Simulation summary

[r2SCAN] oxygen vacancy (V_O) close to the interface between amorphous HfO2 and amorphous InGaZn4O7, at a depth of 2.7 Å in amorphous InGaZn4O7 from interface 1 (remark: one site in one model; a metastable level in HSE06; the glass itself may hold the carrier; the same calculation in HSE06 missed its lab check): +1/0 CTL referenced to the VBM of amorphous InGaZn4O7 = 1.27 eV
[HSE06] near-interfacial V_O defect with one N atom added, a-Al2O3 on a-InGaZn4O7, at a depth of 0.2 Å in amorphous InGaZn4O7 from interface 2 (remark: one site in one model; a metastable level; the glass itself may hold the carrier; includes a wider rearrangement of the stack; this method missed its lab check): +3/+2 CTL referenced to the VBM of amorphous InGaZn4O7 = 2.19 eV